First-principles data

| compound | symmetry | case | theory | computed E_gap [eV] | expt. |
|---|---|---|---|---|---|
| PtHfGe | No. 189 | (10-10)-oriented surface, 17.4 Å thin film | hybrid DFT (HSE06) | 0.00 | - |
| Cu7Rh3 | No. 12 | (110)-oriented surface, 10.5 Å thin film | HISS | 0.00 | - |
| InRuSc | No. 107 | - | DFT (r2SCAN) | 0.28 | - |
| IrLi2Br6 | No. 148 | - | DFT (LDA) | 0.00 | - |
| In5AlZr12N6 | No. 189 | - | hybrid DFT (HSE06) | 0.00 | - |
| Sr2GeO4 | I4/mmm | - | hybrid DFT (HSE06) | 4.63 | - |
| Mg4In2N | I41/amd | (110) surface, 6.2 Å film | HISS | 0.00 | - |
| Mg3Ga | Pm-3m | (111) surface, 12.5 Å film | DFT (r2SCAN) | 0.00 | - |
| Co2AsTe2 | P63/mmc | sheet, 1 layer | HSE06+D3(BJ) | 0.00 | - |
| GaHf2N | No. 166 | (11-20)-oriented surface, 9.5 Å thin film | hybrid DFT (HSE06) | 0.00 | - |
| Ta3MnRu2 | - | (110) film, about 9 Å thick, with Ti for the outermost Mn | DFT (r2SCAN) | 0.00 | - |
| Bi2CuO4 (copper bismuthate) | No. 139 | (100)-oriented surface, 7.8 Å thin film | hybrid DFT (HSE06) | 0.00 | bulk Bi2CuO4 (P4/ncc): band gap = 1.75 eV |
| LaBaS2F | No. 129 | (100)-oriented surface, 4.2 Å thin film | HSEsol | 3.00 | - |
| PdLa2O2 | No. 139 | (100)-oriented surface, 7.9 Å thin film | HISS | 0.51 | - |
| Ta2La3N6 | No. 139 | (101)-oriented surface, 4.0 Å thin film | hybrid DFT (HSE06) | 0.00 | - |
| ZnHgTe2 | Cm | - | optPBE-vdW | 0.00 | - |